DFT results

TaSi2N4 (P63/mmc) by GGA-PBE => density 5.92 g/cm³, energy above competing phases 92 meV/atom, cohesive energy 6.46 eV/atom, states at Fermi level 0.31 per eV per atom
Sc4Zr3O12 (R3) by r²SCAN => density 4.84 g/cm³, energy above competing phases 13 meV/atom, cohesive energy 7.33 eV/atom
Rh4Bi3Sb (Pm) by r²SCAN => density 12.00 g/cm³, energy above competing phases 18 meV/atom, cohesive energy 4.16 eV/atom, states at Fermi level 0.44 per eV per atom
SrLa3ZnNiO8 (Cm) by r²SCAN+U => density 6.71 g/cm³
Na2CrMoO4 (P2/m) by r²SCAN+U => density 4.89 g/cm³
ThPtGe (P63mc) by r²SCAN => density 12.66 g/cm³, cohesive energy 6.37 eV/atom, states at Fermi level 0.218 per eV per atom
UWO6 (C2/c) by r²SCAN => density 6.89 g/cm³, energy above competing phases 24 meV/atom, cohesive energy 6.56 eV/atom
YAgTe2 (P3m1) by r²SCAN+rVV10 => density 5.99 g/cm³, energy above competing phases 31 meV/atom, cohesive energy 4.18 eV/atom [expt.: density = 6.6 g/cm³ (trigonal, CuScS2 type, X-ray)]
La2Mn2O3S2 (I4/mmm) by r²SCAN => density 5.46 g/cm³, energy above competing phases 7 meV/atom, cohesive energy 5.78 eV/atom
Fe3Ga2Ge3 (P-4n2) by r²SCAN => density 7.86 g/cm³, energy above competing phases 132 meV/atom, cohesive energy 3.86 eV/atom
LiFeV2O7 (C2) by r²SCAN+U => density 3.45 g/cm³
Mn3FeBeB3 (Pm) by r²SCAN => density 6.36 g/cm³, energy above competing phases 56 meV/atom, cohesive energy 4.93 eV/atom, states at Fermi level 0.22 per eV per atom
MgV2B6 (R-3m) by GGA-PBE => density 4.30 g/cm³, energy above competing phases -20 meV/atom, cohesive energy 6.09 eV/atom, states at Fermi level 0.12 per eV per atom
monoclinic Na2CoSiO4 by r²SCAN => density 3.26 g/cm³, energy above competing phases 22 meV/atom, cohesive energy 5.06 eV/atom
Mg2IrGa (Fm-3m) by r²SCAN => density 8.14 g/cm³, energy above competing phases 130 meV/atom, cohesive energy 3.61 eV/atom, states at Fermi level 0.35 per eV per atom
CoFe2Se4 (Cmcm) by r²SCAN => density 4.85 g/cm³, cohesive energy 3.75 eV/atom